Computed values

According to RPBE, Mo at the Σ9 (114)[1-10] symmetric tilt grain boundary in bcc W (one solute atom per 0.85 nm²) (remark: the same calculation in r2SCAN missed its lab check) has an E_seg,min (from a bulk W substitutional site, negative if bound) of -0.18 eV.